Calculated properties

Ti₇C [P3m1] by r2SCAN -> ΔEf -0.2 eV/atom
LiGeAsTe₃ [P3m1] by HSE06 -> computed minimum direct energy gap 1.00 eV